## PdTh$_{2}$N$_{2}$ in I4/mmm, #139
r²SCAN results
magnetic moment: 0.00 Bohr magnetons per atom